DFT results

| formula | symmetry | theory | phonon frequency ω of the strongest Raman-active mode with ω > 50 cm⁻¹ [cm⁻¹] | maximum phonon frequency ω_max at the Gamma point (no NAC) [cm⁻¹] |
|---|---|---|---|---|
| cubic Co2TiIn | Fm-3m, cubic | r2SCAN meta-GGA | 208 | 246 |